DFT results

Task: estimate the MACE-MPA-0 (machine-learned potential) result for In2GaAl3Sb6 (Cm).
Answer: volume 32 Å³ per atom

Task: estimate the DFT-PBEsol result for AlNi2Ag (No. 216) (P = 3 GPa).
Answer: volume 12 Å³ per atom